DFT results

| crystal | space group | case | theory | result |
|---|---|---|---|---|
| Al2PAs | No. 156 | +0.75% biaxial strain parallel to (0001) | r²SCAN | strain-induced change in total energy 1.404 meV atom⁻¹; mean in-plane stress (negative in compression) 1.368 GPa |
| CaIn2 | P63/mmc | +1.5% biaxial strain in the (10-10) plane | PET-OMat-S (machine-learned potential) | strain-induced change in total energy 2.647 meV atom⁻¹; mean in-plane stress (negative in compression) 0.984 GPa |
| Mo6CaS8 | R-3 | -0.8% uniaxial strain along [0001] | GGA-PBEsol | strain-induced change in total energy 0.726 meV atom⁻¹; applied uniaxial stress (σ > 0 for tension) -1.552 GPa |
| BaReO3 | Pm-3m | +1% biaxial strain in the (111) plane | MACE-MPA-0 (machine-learned potential) | strain-induced change in total energy 1.845 meV atom⁻¹; mean in-plane stress (negative in compression) 2.194 GPa |
| TaWMo | Fmm2 | -3% uniaxial strain along [100] | PET-OMat-S (machine-learned potential) | strain-induced change in total energy 14.37 meV atom⁻¹; applied uniaxial stress (σ > 0 for tension) -9.366 GPa |
| MoW3Ge2Si6 | No. 12 | -3% biaxial strain parallel to (100) | PET-OMat-S (machine-learned potential) | strain-induced change in total energy 37.68 meV atom⁻¹; mean in-plane stress (negative in compression) -15.31 GPa |
| NbTaP2 | No. 44 | +1.6% biaxial strain parallel to (001) | SevenNet-l3i5 (machine-learned potential) | strain-induced change in total energy 9.339 meV atom⁻¹; mean in-plane stress (negative in compression) 5.779 GPa |
| Sn4AuPd6Ag | No. 12 | +2% biaxial strain parallel to (001) | PET-OMAD-S (machine-learned potential) | strain-induced change in total energy 3.130 meV atom⁻¹; mean in-plane stress (negative in compression) 1.527 GPa |